Simulation summary

With r2SCAN molecular dynamics, we obtain for the recoil ejection of Si(NH2) from the surface of a-Si2N2O with 1.7 NH2/nm², 3.4 OH/nm² and 3.4 NH/nm² (kick along the outward normal to the group Si(NH2) as a whole, which has 2 Si-O and 1 Si-N bonds to the surface and whose Si lies 2.33 Å below the highest atom, 1.18 nm² cell at 0 K, one trajectory after a recoil of 21.56 eV) (remark: a learned potential made the glass) a vertical displacement of Si(NH2) at 65.23 fs of 3.51 Å, a vertical displacement of Si(NH2) at 80.94 fs of 4.02 Å and a vertical displacement of Si(NH2) at 97.44 fs of 4.51 Å.